crystal & symmetry & case & functional & remark & result \\
\hline
ordered Ga0.25Al0.75N & P3m1 & at 15 GPa & vdW-DF3-opt2 & - & mean atomic volume 10.1 A^3/atom \\
ordered Si0.75Ge0.25O2 & P-4 & - & PET-OMAD-S+D3(BJ) (machine-learned potential) & - & mean atomic volume 14.6 A^3/atom \\
GaAl2N3 & P3m1 & +2% biaxial strain in the (0001) plane & PBEsol & - & E_strain 11.78 meV/atom; average in-plane stress (tensile positive) 8.802 GPa \\
Fe4HfSi3 & P4/mmm & - & HSE06 & - & polycrystalline shear modulus in the Voigt-Reuss-Hill approximation 158.7 GPa; Young's modulus (Voigt–Reuss–Hill average) 395.6 GPa; C11 468.3 GPa; C12 166.1 GPa; C13 142.5 GPa; C33 500.0 GPa \\
Ba3GeS3O2 & Cmm2 & - & PBEsol & - & effective mass of electrons 0.71 m₀ \\
Sc2TiGaO & P4/mmm & - & r2SCAN & - & magnetic moment per atom 0.22 Bohr magnetons per atom \\
CaLa2Ru & P4/mmm & - & PET-OMat-S (machine-learned potential) & - & mean atomic volume 32.4 A^3/atom \\
Ti4MoAl3 & I4/mmm & - & PET-OMat-S (machine-learned potential) & - & C44 93.13 GPa; Poisson's ratio from the Hill-averaged bulk and shear moduli 0.360; longitudinal wave speed c_L in a polycrystal 6.114 km/s; v_t (polycrystal) 2.861 km/s; θ_D from elastic constants 379.9 K \\
MgZn2S2Se & I-4m2 & +2.25% shear strain between [110] and [001] & PBEsol & without LO-TO splitting & ω_max(Γ) 363 cm-1 \\
SbOF & P21 & - & PET-OMat-S+D3(BJ) (machine-learned potential) & without LO-TO splitting & ω_max(Γ) 634 cm-1 \\
SO3 & P21/c & - & r2SCAN+D3(BJ) & - & lowest zone-center optical phonon frequency (negative if imaginary) 48.00 cm-1 \\
Cd3STe2 & Cmc21 & on the lattice of Hg3STe2 & vdW-DF-C09 & - & theoretical band gap 0.79 eV \\
HfTaNb & I4mm & - & PBEsol & - & formation energy from the elements 0.06 eV per atom \\
SrBe2P2 & I4/mmm & - & HSE06 & - & lowest zone-center optical phonon frequency (negative if imaginary) 113.5 cm-1 \\
Y5Mg & P-6m2 & on the lattice of Ca5Mg & r2SCAN & - & ρ_0 × λ (∥ c) 27.35 10⁻¹⁶ Ω m² \\
Ta2CoNi3 & R-3m & - & HSE06 & - & mean density of states in a window of roughly ±0.2 eV centred on E_F 0.767 states/eV per atom \\